cubic PtSnS [#198] by r2SCAN shifted to the HSE06 gap -> absorption coefficient at 589 nm from direct transitions 33 per μm, ideal solar cell efficiency for a 0.5 μm thick absorber with direct absorption only 22.8 %
cubic MgTiRhGa [#216] by r2SCAN shifted to the HSE06 gap -> absorption coefficient at 589 nm from direct transitions 50 per μm, ideal solar cell efficiency for a 0.5 μm thick absorber with direct absorption only 13.6 %
cubic Ag4RhF7 [#216] by r2SCAN shifted to the HSE06 gap -> absorption coefficient at 589 nm from direct transitions 0.00 per μm, ideal solar cell efficiency for a 0.5 μm thick absorber with direct absorption only 8.1 %
cubic Rb2NaAmBr6 [#225] by r2SCAN+rVV10 shifted to the HSE06 gap -> absorption coefficient at 589 nm from direct transitions 0.00 per μm, ideal solar cell efficiency for a 0.5 μm thick absorber with direct absorption only 5.3 %
cubic ThCoSb [#216] by r2SCAN shifted to the HSE06 gap -> absorption coefficient at 589 nm from direct transitions 72 per μm, ideal solar cell efficiency for a 0.5 μm thick absorber with direct absorption only 14.9 %
cubic NiRhF6 [#225] by r2SCAN+U shifted to the HSE06 gap -> absorption coefficient at 589 nm from direct transitions 1.2 per μm, ideal solar cell efficiency for a 0.5 μm thick absorber with direct absorption only 7.0 %
cubic MgZrRhAl [#216] by r2SCAN shifted to the HSE06 gap -> absorption coefficient at 589 nm from direct transitions 36 per μm, ideal solar cell efficiency for a 0.5 μm thick absorber with direct absorption only 14.0 %
monoclinic Rb2WBr6 [#12] by r2SCAN+U+rVV10 shifted to the HSE06 gap -> absorption coefficient at 589 nm from direct transitions 7.3 per μm, ideal solar cell efficiency for a 0.5 μm thick absorber with direct absorption only 19.0 %
B2 thallium chloride by r2SCAN+rVV10 shifted to the HSE06 gap -> absorption coefficient at 589 nm from direct transitions 0.00 per μm, ideal solar cell efficiency for a 0.5 μm thick absorber with direct absorption only 7.7 %
cubic LiHoAuAl [#216] by r2SCAN shifted to the HSE06 gap -> absorption coefficient at 589 nm from direct transitions 60 per μm, ideal solar cell efficiency for a 0.5 μm thick absorber with direct absorption only 5.6 %
cubic Ba2BiRuO6 [#225] by r2SCAN shifted to the HSE06 gap -> absorption coefficient at 589 nm from direct transitions 2.5 per μm, ideal solar cell efficiency for a 0.5 μm thick absorber with direct absorption only 25.6 %
Cd3ZnS4 [P-43m] by r2SCAN shifted to the HSE06 gap -> absorption coefficient at 589 nm from direct transitions 0.00 per μm, ideal solar cell efficiency for a 0.5 μm thick absorber with direct absorption only 15.1 %
cubic Rb2Pb2O3 [#199] by r2SCAN shifted to the HSE06 gap -> absorption coefficient at 589 nm from direct transitions 0.00 per μm, ideal solar cell efficiency for a 0.5 μm thick absorber with direct absorption only 10.4 %
cubic HfRuTe [#216] by r2SCAN shifted to the HSE06 gap -> absorption coefficient at 589 nm from direct transitions 5.2 per μm, ideal solar cell efficiency for a 0.5 μm thick absorber with direct absorption only 21.5 %
cubic Ba2FeScO6 [#225] by r2SCAN+U shifted to the HSE06 gap -> absorption coefficient at 589 nm from direct transitions 0.00 per μm, ideal solar cell efficiency for a 0.5 μm thick absorber with direct absorption only 15.5 %
cubic HgSc2S4 [#227] by r2SCAN shifted to the HSE06 gap -> absorption coefficient at 589 nm from direct transitions 3.1 per μm, ideal solar cell efficiency for a 0.5 μm thick absorber with direct absorption only 30.7 %